With r²SCAN+rVV10, we obtain for ZrCu8In3 in R3m a D_calc of 9.06 g/cc, a formation energy with respect to competing phases of -8 meV atom⁻¹, an energy of cohesion of 4.04 eV per atom and an electronic DOS g(EF) of 0.27 per eV per atom. With r²SCAN, we obtain for the (101) Fe₄Ge₃As surface in Pm a γ_surf of 1.2 J/m². With r²SCAN+rVV10, we obtain for the scandium indium selenide ScInSe₃ in Cmc2₁ a net magnetic moment μ of 0.0 μB/atom. With r²SCAN, we obtain for the Hf-Co-Zn compound Hf₃Co₄Zn in R3̄m a largest atom-resolved magnetic moment of 1.14 μB, a saturation magnetization of 0.21 T, a magnitude of the spin polarisation of the Fermi-level density of states of 63 % and an E(lowest non-FM order) − E(FM) of 18 meV per magnetic atom.